First-principles data

formula, symmetry, method, result
monoclinic C₁₅H₁₁ClO₂, #4, r²SCAN+rVV10, shortest C–H bond length 1.08 Å; shortest C–O bond length 1.21 Å; d_NN(C–C) 1.39 Å; shortest C–Cl bond length 1.74 Å
monoclinic La₂NiGaO₆, #12, r²SCAN+U, hole effective mass m_h* at 11° from the (100) normal 0.52 m_0; hole effective mass at 11° from the c axis 1.7 m_0; hole effective mass along the b axis 2.3 m_0